orthorhombic VOF3 (Cmc2_1), two-dimensional crystal, 1 layer by r2SCAN+D3(BJ) → energy of formation -2.78 eV per atom
rhombohedral SrAgIn2 (R-3m) by PBEsol → energy of formation -0.31 eV per atom